First-principles data

Calculations on Rh2ScYTe2 (space group P-4m2) with HSE06 yield an alloy formation enthalpy from the F-43m parent compounds ScRhTe and YRhTe of 9.9 meV per atom.